InGaZnO4 (amorphous, low density, 5.53 g/cm³), In atom (neighbours O at 2.07, 2.17, 2.20, 2.24 and 2.32 Å; nearest metal Ga at 3.09 Å; 2.11 Å from the defect) at an O vacancy (charge +1; the missing O was bonded to 2 In and 2 Ga; nearest metals Ga at 1.9 Å, In at 2.1 Å, Ga at 2.5 Å, In at 2.6 Å and Ga at 3.4 Å) by DFT (r2SCAN) (remark: a learned potential made the glass; this form is never the stable one in HSE06) → s-orbital spin population in the atom's PAW sphere 0.031 electrons, p contribution to the atom's net spin in its projector augmented-wave (PAW) sphere 0.024 electrons, d-orbital spin population in the atom's PAW sphere 0.011 electrons